First-principles data

1. W_Mo point defect in suspended monolayer 2H-MoS$_{2}$: r2SCAN+rVV10 most stable charge with Fermi level in mid gap 0.00 e
2. S-site N in free-standing 1T-PtS$_{2}$ single layer: rev-vdW-DF2 most stable charge with Fermi level in mid gap 0.00 e
3. P adatom defect in free-standing monolayer phosphorene: HSE06 most stable charge with Fermi level in mid gap 0.00 e, highest stable charge 1 e, lowest stable charge -1 e
4. Ti substituting for W adjacent to V_Se in free-standing monolayer 2H-WSe$_{2}$: dielectric-dependent range-separated hybrid r2SCAN most stable charge with Fermi level in mid gap -1 e, highest stable charge 1 e, lowest stable charge -2 e